We ran r2SCAN on Na3TcO5 [P3121] and found that its average Bader volume of Na is 8.4 Å³, its average Bader volume of Tc is 9.8 Å³ and its average Bader volume of O is 16.4 Å³. We ran r2SCAN+U on TiNa$_{3}$P$_{3}$O$_{9}$N [P1] and found that its ΔE$_{f}$ is -2.48 eV per atom. When Na3LiNiSeO6 [C2] is calculated with HSE06, the maximum absolute site-projected moment within Ni spheres is 1.70 μB. When MnTiF$_{6}$·6H$_{2}$O [R-3] is calculated with r2SCAN+U+rVV10, the average Bader volume of Mn is 10.0 Å³, the average Bader volume of Ti is 6.4 Å³, the average Bader volume of O is 19.2 Å³, the average Bader volume of H is 1.9 Å³ and the average Bader volume of F is 16.0 Å³. We ran r2SCAN on AgPt$_{5}$Ge [P4/mmm] and found that its spectral width of the indefinite-permittivity range is 0.00 eV and its mean imaginary dielectric constant ε₂ due to interband transitions at wavelengths of 800 to 2500 nm is 43. We ran r2SCAN on Sc$_{6}$Te$_{3}$Se$_{2}$S [C2/m] and found that its spectral reflectance R(λ) at 450 nm is 26 %, its spectral reflectance R(λ) at 550 nm is 28 %, its spectral reflectance R(λ) at 633 nm is 41 % and its spectral reflectance R(λ) at 650 nm is 44 %. When K3Ac2PuS6 [C2/m] is calculated with r2SCAN+rVV10 shifted to the HSE06 gap, the direct absorption edge (α = 1 μm⁻¹) is 3.11 eV, the calculated onset–gap separation (E$_{onset}$ − E$_{gap}$) is 0.27 eV, the direct absorption edge (α = 10 μm⁻¹) is 4.66 eV, the α$_{direct}$ at λ = 589 nm is 0.00 per μm and the limiting efficiency of a 0.5-micrometre-thick solar cell based on the direct absorption spectrum is 1.5 %. We ran r2SCAN on Y2AuSi3 [Fmmm] and found that its ΔE$_{f}$ is -0.85 eV per atom.